- perovskite KMgF3 in Pm-3m: PBEsol energy of formation -3.29 eV/atom
- Sn2NTe in Pmm2: LAK (remark: doubtful: it includes the strain energy of another functional's geometry) energy of formation 0.54 eV/atom
- Pb2ZrSnO6 in Fm-3m: LDA energy of formation -2.25 eV/atom
- SnSiTe2F2 in Pmn2_1: PBE+D2 (remark: doubtful: it includes the strain energy of another functional's geometry) energy of formation -1.23 eV/atom
- NaCa in P4/mmm: SevenNet-0 (machine-learned potential) energy of formation 0.09 eV/atom
- Pb2SnTiO6 in Pmm2: PBE (remark: doubtful: it includes the strain energy of another functional's geometry) energy of formation -1.81 eV/atom
- Li2CoMn3O8 in C2/m: PBE+U energy of formation -1.97 eV/atom
- Ta2Se8I in I422: PBE energy of formation -0.55 eV/atom
- Y2GaAl3N6 in Cm: MACE-MPA-0+D3(BJ) (machine-learned potential) energy of formation -1.30 eV/atom
- MgScTe2I in P2/m: PBE energy of formation -0.93 eV/atom
- HfZrSe2Te2 in Pm: r2SCAN+rVV10 (remark: doubtful: it includes the strain energy of another functional's geometry) energy of formation -1.27 eV/atom
- Pb2HfZrO6 in Fm-3m: PBE energy of formation -2.45 eV/atom
- Al4HfC4 in P-3m1: SevenNet-l3i5 (machine-learned potential) energy of formation -0.35 eV/atom
- ordered In0.5Ga0.5Te in P-6m2: PBEsol+D3 (remark: doubtful: it includes the strain energy of another functional's geometry) energy of formation -0.28 eV/atom
- Ta4Co7Cu in C2/m: PBEsol energy of formation -0.20 eV/atom
- Sn4SSe2Te in Pm: rev-vdW-DF2 energy of formation -0.44 eV/atom
- CuMnZr2F11 in C2/m: PBE+U energy of formation -3.50 eV/atom
- CaFeH3 in Pm-3m: SevenNet-l3i5 (machine-learned potential) energy of formation -0.30 eV/atom
- TiMoSe4 in P-3m1: vdW-DF-C09 (remark: doubtful: it includes the strain energy of another functional's geometry) energy of formation -0.85 eV/atom
- InGaSTe in Pm: r2SCAN (remark: doubtful: it includes the strain energy of another functional's geometry) energy of formation -0.50 eV/atom
- RbCuTaN2 in P-4m2: RPBE (remark: doubtful: it includes the strain energy of another functional's geometry) energy of formation -0.11 eV/atom
- Hg2Zn2S3Se in P3m1: LDA (remark: doubtful: it includes the strain energy of another functional's geometry) energy of formation -0.48 eV/atom
- Mo2Ga in P6_3/mmc: PBE energy of formation 0.11 eV/atom
- RhPtAl2 in P4/mmm: LDA (remark: doubtful: it includes the strain energy of another functional's geometry) energy of formation -0.98 eV/atom